Computed values

PBE predicts that YGa<sub>3</sub>N<sub>4</sub> [Pmmm, No. 47] (remark: doubtful) has a density of states within about 0.2 eV of the Fermi energy of 0.059 states/eV per atom.
PBEsol predicts that TaNb<sub>2</sub>VN<sub>4</sub> [R3m, No. 160] has a density of states within about 0.2 eV of the Fermi energy of 0.603 states/eV per atom.
PBEsol gives Ca<sub>2</sub>LaGeP [P4mm, No. 99] a density of states within about 0.2 eV of the Fermi energy of 0.233 states/eV per atom.
LDA gives ZnCu<sub>2</sub>SnO<sub>4</sub> [P4mm, No. 99] (remark: doubtful) a density of states within about 0.2 eV of the Fermi energy of 0.316 states/eV per atom.